With transition-state theory on r2SCAN+rVV10, we obtain for one CO2 molecule in non-crystalline GeS₂ (remark: not checked against measurements; a learned potential made the glass; uncertain by an order of magnitude or more; a real film may be far more permeable; in some cells the barrier is only a lower bound for its path) a log10 of the permeability in mol/(m s Pa) (dilute gas, 200 °C, median over 5 cells) of -18.9 and a log10 of the permeability in mol/(m s Pa) (dilute gas, 400 °C, median over 5 cells) of -17.8.

Calculations on one H2O molecule in non-crystalline Nb₂O₅ with transition-state theory on PBE0-D3(BJ) on r2SCAN+rVV10 geometries (remark: not checked against measurements; a learned potential made the glass; for the intact gas, which may also react with the glass; uncertain by an order of magnitude or more; a real film may be far more permeable; in some cells one of the path's saddles is unconfirmed, so the barrier may be too low, or a lower path may be missing, or what the saddle joins is unconfirmed, or the barrier is only a lower bound for its path, or the energy may include a settling of the glass) yield a log10 of the permeability in mol/(m s Pa) (dilute gas, 200 °C, median over 5 cells) of -19.2 and a log10 of the permeability in mol/(m s Pa) (dilute gas, 400 °C, median over 5 cells) of -18.1.

With transition-state theory on r2SCAN+rVV10, we obtain for one Ne atom in non-crystalline SnO₂ (remark: not checked against measurements; a learned potential made the glass; uncertain by an order of magnitude or more; a real film may be far more permeable) a log10 of the permeability in mol/(m s Pa) (dilute gas, 25 °C, median over 5 cells) of -60.3, a log10 of the permeability in mol/(m s Pa) (dilute gas, 200 °C, median over 5 cells) of -43.1 and a log10 of the permeability in mol/(m s Pa) (dilute gas, 400 °C, median over 5 cells) of -34.4.

Calculations on one NO molecule in amorphous SiO₂ structure of typical density obtained via bond-switching moves (at the bottleneck of one simulation cell, centered 2.48 Å from the nearest atom of the unperturbed glass, shortest guest–host contact O···O 2.63 Å) with transition-state theory on r2SCAN+rVV10 (remark: not checked against measurements; the glass is a bond-switching model; the search can miss sites where the gas takes an electron or reacts; uncertain by an order of magnitude or more; a real film may be far more permeable) yield a log10 of the permeability in mol/(m s Pa) (that cell's, dilute gas, 25 °C) of -16.1, a log10 of the permeability in mol/(m s Pa) (that cell's, dilute gas, 200 °C) of -15.5, a log10 of the permeability in mol/(m s Pa) (that cell's, dilute gas, 400 °C) of -15.2 and a log10 of the permeability in mol/(m s Pa) (that cell's, dilute gas, 900 °C) of -14.7.

Calculations on one H2O molecule in non-crystalline GeSe₂ (at the bottleneck of one simulation cell, centered 2.05 Å from the nearest atom of the unperturbed glass, shortest guest–host contact H···Se 2.26 Å) with transition-state theory on r2SCAN+rVV10 (remark: not checked against measurements; a learned potential made the glass; a lower path may be missing; uncertain by an order of magnitude or more; a real film may be far more permeable) yield a log10 of the permeability in mol/(m s Pa) (that cell's, dilute gas, 200 °C) of -18.0 and a log10 of the permeability in mol/(m s Pa) (that cell's, dilute gas, 400 °C) of -17.0.